Computed values

- a free-standing (001) film of 6 cation layers cut from polar orthorhombic (Pca21) Hf0.5Zr0.5O2, polar axis c, Hf and Zr in alternate planes, 1×2 cell, with 2 × (OH⁻ added on the positive face and H⁺ added on the negative face), doped with 2 La for Hf and 1 O vacancy per 53 Å² cell, dopants in the middle layers: LDA on r2SCAN+rVV10 geometries (remark: not checked against measurements; includes a rearrangement of a face) energy of solution of lanthanum from hexagonal La₂O₃, forming monoclinic HfO₂ 0.014 eV per La
- freestanding ZrO₂ membrane with (010) faces and 6 cation layers, derived from the polar oIII polymorph (Pca2_1), polar c axis, 2×1 surface cell (54 Å²), unpassivated, 2 La_Zr + 1 V_O per cell, La in the subsurface (second) cation layer: LDA on r2SCAN+rVV10 geometries (remark: not checked against measurements) energy of solution of lanthanum from hexagonal La₂O₃, forming monoclinic ZrO₂ -0.187 eV per La, ΔE_vac(doped) − ΔE_vac(undoped) with ΔE_vac taken as dopant-side face minus far face -0.61 eV
- a free-standing (10-10) film of 6 cation layers cut from wurtzite (P63mc) AlN, 3×2 cell, bare, doped with 1 La for Al per 92 Å² cell, dopants in the outermost cation layer: PBEsol on r2SCAN+rVV10 geometries (remark: not checked against measurements) solution energy (taking up rock-salt LaN and giving off wurtzite AlN) -1.229 eV per La, ΔE_vac(doped) − ΔE_vac(undoped) with ΔE_vac taken as dopant-side face minus far face -1.04 eV